Computed values

Within r²SCAN+U, V6O11 (space group Cmcm, orthorhombic) is found to have a Drude plasma energy ħΩ_p of 0.19 eV, a root-mean-square Fermi velocity of 1.03 ×10⁵ m/s, a smallest intraband plasma frequency of 0.12 eV, a plasma frequency along the direction where it is highest of 0.26 eV, a ρλ product along the best axis of 838 ×10⁻¹⁶ Ω m² and a spin polarization P of the electric current of 100 %.
Zr3InCN (space group P-3m1, trigonal) was studied in r2SCAN meta-GGA, where its Drude plasma energy ħΩ_p equals 2.78 eV, its root-mean-square Fermi velocity equals 3.34 ×10⁵ m/s, its resistivity–mean free path product (ρλ) equals 24.3 ×10⁻¹⁶ Ω m², its smallest intraband plasma frequency equals 1.47 eV, its plasma frequency along the direction where it is highest equals 3.25 eV and its ρλ product along the best axis equals 18.0 ×10⁻¹⁶ Ω m².
Ac2Mg6Si3 (space group P-62m, hexagonal) was studied in r2SCAN meta-GGA, where its Drude plasma energy ħΩ_p equals 1.35 eV, its root-mean-square Fermi velocity equals 3.52 ×10⁵ m/s, its resistivity–mean free path product (ρλ) equals 106 ×10⁻¹⁶ Ω m², its smallest intraband plasma frequency equals 1.25 eV, its plasma frequency along the direction where it is highest equals 1.52 eV and its ρλ product along the best axis equals 84.4 ×10⁻¹⁶ Ω m².
CoCrI6 (space group C2/c, monoclinic) was studied in r²SCAN+U+rVV10, where its Drude plasma energy ħΩ_p equals 1.00 eV, its root-mean-square Fermi velocity equals 1.19 ×10⁵ m/s, its resistivity–mean free path product (ρλ) equals 65.1 ×10⁻¹⁶ Ω m², its smallest intraband plasma frequency equals 0.86 eV, its plasma frequency along the direction where it is highest equals 1.09 eV and its ρλ product along the best axis equals 55.9 ×10⁻¹⁶ Ω m².
Within r2SCAN meta-GGA, Mg3NiRh2Sn3 (space group P-62m, hexagonal) is found to have a Drude plasma energy ħΩ_p of 4.38 eV, a root-mean-square Fermi velocity of 5.99 ×10⁵ m/s, a resistivity–mean free path product (ρλ) of 16.9 ×10⁻¹⁶ Ω m², a smallest intraband plasma frequency of 4.27 eV, a plasma frequency along the direction where it is highest of 4.43 eV and a ρλ product along the best axis of 16.1 ×10⁻¹⁶ Ω m².
Within r2SCAN meta-GGA, Ti4Ni2P3 (space group Amm2, orthorhombic) is found to have a Drude plasma energy ħΩ_p of 2.08 eV, a root-mean-square Fermi velocity of 1.97 ×10⁵ m/s, a resistivity–mean free path product (ρλ) of 23.6 ×10⁻¹⁶ Ω m², a smallest intraband plasma frequency of 1.62 eV, a plasma frequency along the direction where it is highest of 2.45 eV and a ρλ product along the best axis of 18.9 ×10⁻¹⁶ Ω m².
ScRh4CuIn2 (space group P4/mmm) was studied in r2SCAN meta-GGA, where its Drude plasma energy ħΩ_p equals 3.72 eV, its root-mean-square Fermi velocity equals 4.53 ×10⁵ m/s, its resistivity–mean free path product (ρλ) equals 17.3 ×10⁻¹⁶ Ω m², its smallest intraband plasma frequency equals 3.17 eV, its plasma frequency along the direction where it is highest equals 3.96 eV and its ρλ product along the best axis equals 15.6 ×10⁻¹⁶ Ω m².
Within r2SCAN meta-GGA, Zr4SnGeC2 (space group P-6m2) is found to have a Drude plasma energy ħΩ_p of 4.04 eV, a root-mean-square Fermi velocity of 5.78 ×10⁵ m/s, a resistivity–mean free path product (ρλ) of 19.0 ×10⁻¹⁶ Ω m², a smallest intraband plasma frequency of 1.85 eV, a plasma frequency along the direction where it is highest of 4.78 eV and a ρλ product along the best axis of 14.0 ×10⁻¹⁶ Ω m².